## an extra Cl atom in amorphous Ta36Si14N50, mean over cells, most stable site half filled in equilibrium with ideal Cl2 gas
DFT-r2SCAN results
remark: not checked against measurements; a most stable site has a host atom moved to another place, and a lower one may have been missed; the glass itself settled at a site, which makes this unsure; a learned potential made the glass
log₁₀(p/bar) of the gas at 25 °C: -21.6
log₁₀(p/bar) of the gas at 100 °C: -15.4
log₁₀(p/bar) of the gas at 400 °C: -4.6

## additional N atom in a-Ti37Al27C36, ensemble average over cells, strongest binding site half occupied when equilibrated with ideal N2 gas
DFT-r2SCAN results
remark: not checked against measurements; the glass itself settled at a site, which makes this unsure; a learned potential made the glass
log₁₀(p/bar) of the gas at 25 °C: -69.6
log₁₀(p/bar) of the gas at 100 °C: -53.8
log₁₀(p/bar) of the gas at 400 °C: -25.9

## additional O atom in a-Ta75Si25, mean over cells, most stable site half filled in equilibrium with ideal triplet O2 gas
PBEsol on rescaled r2SCAN geometries results
remark: not checked against measurements; the glass itself settled at a site, which makes this unsure; a learned potential made the glass
log₁₀(p/bar) of the gas at 25 °C: -126.1
log₁₀(p/bar) of the gas at 100 °C: -98.8
log₁₀(p/bar) of the gas at 400 °C: -50.6

## additional Cl atom in a-WSi2, ensemble average over cells, strongest binding site half occupied when equilibrated with ideal Cl2 gas
DFT-r2SCAN results
remark: not checked against measurements; the glass itself settled at a site, which makes this unsure; a site's energy may be too low, if the glass itself settled; a most stable site has a host atom moved to another place, and a lower one may have been missed; a learned potential made the glass
log₁₀(p/bar) of the gas at 25 °C: 34.1
log₁₀(p/bar) of the gas at 100 °C: 29.2
log₁₀(p/bar) of the gas at 400 °C: 20.3

## additional O atom in a-Mo2C, mean over cells, most stable site half filled in equilibrium with ideal triplet O2 gas
RPBE on rescaled r2SCAN geometries results
remark: not checked against measurements; a learned potential made the glass
log₁₀(p/bar) of the gas at 25 °C: -55.0
log₁₀(p/bar) of the gas at 100 °C: -42.0
log₁₀(p/bar) of the gas at 400 °C: -19.0

## additional O atom in a-TiN, mean over cells, most stable site half filled in equilibrium with ideal triplet O2 gas
RPBE on rescaled r2SCAN geometries results
remark: not checked against measurements; a most stable site has a host atom moved to another place, and a lower one may have been missed; a learned potential made the glass
log₁₀(p/bar) of the gas at 25 °C: -129.7
log₁₀(p/bar) of the gas at 100 °C: -101.7
log₁₀(p/bar) of the gas at 400 °C: -52.3

## additional N atom in a-TiSi, ensemble average over cells, strongest binding site half occupied when equilibrated with ideal N2 gas
RPBE on rescaled r2SCAN geometries results
remark: not checked against measurements; a site's energy may be too low, if the glass itself settled; a learned potential made the glass
log₁₀(p/bar) of the gas at 25 °C: -45.1
log₁₀(p/bar) of the gas at 100 °C: -34.2
log₁₀(p/bar) of the gas at 400 °C: -15.0

## additional H atom in a-Ti37Al27C36, ensemble average over cells, strongest binding site half occupied when equilibrated with ideal H2 gas
PBEsol on rescaled r2SCAN geometries results
remark: not checked against measurements; a learned potential made the glass
log₁₀(p/bar) of the gas at 25 °C: -11.3
log₁₀(p/bar) of the gas at 100 °C: -7.6
log₁₀(p/bar) of the gas at 400 °C: -1.1

## additional O atom in a-Ti35Si22N43, mean over cells, most stable site half filled in equilibrium with ideal triplet O2 gas
PBEsol on rescaled r2SCAN geometries results
remark: not checked against measurements; a site's energy may be too low, if the glass itself settled; a most stable site has a host atom moved to another place, and a lower one may have been missed; a learned potential made the glass
log₁₀(p/bar) of the gas at 25 °C: -126.2
log₁₀(p/bar) of the gas at 100 °C: -98.9
log₁₀(p/bar) of the gas at 400 °C: -50.6

## additional H atom in a-Ir45Ta55, ensemble average over cells, strongest binding site half occupied when equilibrated with ideal H2 gas
RPBE on rescaled r2SCAN geometries results
remark: the same calculation in r2SCAN missed its lab check on diffusion barriers; a learned potential made the glass
log₁₀(p/bar) of the gas at 25 °C: -0.7
log₁₀(p/bar) of the gas at 100 °C: 0.9
log₁₀(p/bar) of the gas at 400 °C: 3.6

## additional H atom in a-WSi2, ensemble average over cells, strongest binding site half occupied when equilibrated with ideal H2 gas
PBEsol on rescaled r2SCAN geometries results
remark: not checked against measurements; a cell of the glass isn't fully settled; a learned potential made the glass
log₁₀(p/bar) of the gas at 25 °C: 2.2
log₁₀(p/bar) of the gas at 100 °C: 3.1
log₁₀(p/bar) of the gas at 400 °C: 4.7

## additional O atom in a-Ru72B28, mean over cells, most stable site half filled in equilibrium with ideal triplet O2 gas
PBEsol on rescaled r2SCAN geometries results
remark: not checked against measurements; a learned potential made the glass
log₁₀(p/bar) of the gas at 25 °C: -10.5
log₁₀(p/bar) of the gas at 100 °C: -6.4
log₁₀(p/bar) of the gas at 400 °C: 0.7

## additional Cl atom in a-Ta2N, ensemble average over cells, strongest binding site half occupied when equilibrated with ideal Cl2 gas
RPBE on rescaled r2SCAN geometries results
remark: not checked against measurements; the glass itself settled at a site, which makes this unsure; a most stable site has a host atom moved to another place, and a lower one may have been missed; a cell of the glass isn't fully settled; a learned potential made the glass
log₁₀(p/bar) of the gas at 25 °C: -3.2
log₁₀(p/bar) of the gas at 100 °C: -0.7
log₁₀(p/bar) of the gas at 400 °C: 3.6

## additional Cl atom in a-WN, ensemble average over cells, strongest binding site half occupied when equilibrated with ideal Cl2 gas
DFT-r2SCAN results
remark: not checked against measurements; a most stable site has a host atom moved to another place, and a lower one may have been missed; the glass itself settled at a site, which makes this unsure; a learned potential made the glass
log₁₀(p/bar) of the gas at 25 °C: 8.2
log₁₀(p/bar) of the gas at 100 °C: 8.5
log₁₀(p/bar) of the gas at 400 °C: 8.8

## additional O atom in a-W4N, mean over cells, most stable site half filled in equilibrium with ideal triplet O2 gas
RPBE on rescaled r2SCAN geometries results
remark: not checked against measurements; the glass itself settled at a site, which makes this unsure; a most stable site has a host atom moved to another place, and a lower one may have been missed; a learned potential made the glass
log₁₀(p/bar) of the gas at 25 °C: -64.4
log₁₀(p/bar) of the gas at 100 °C: -49.5
log₁₀(p/bar) of the gas at 400 °C: -23.2

## additional N atom in a-Ta36Si14N50, ensemble average over cells, strongest binding site half occupied when equilibrated with ideal N2 gas
PBEsol on rescaled r2SCAN geometries results
remark: not checked against measurements; the glass itself settled at a site, which makes this unsure; a cell of the glass isn't fully settled; a learned potential made the glass
log₁₀(p/bar) of the gas at 25 °C: -47.3
log₁₀(p/bar) of the gas at 100 °C: -35.9
log₁₀(p/bar) of the gas at 400 °C: -15.8